{"formula": "CsInCl2", "sg": "C2/c", "case": "lattice fixed to that of CsInBr2", "xc": "PBEsol", "average high-frequency dielectric constant": 3.139, "static refractive index n(0) averaged over directions": 1.772}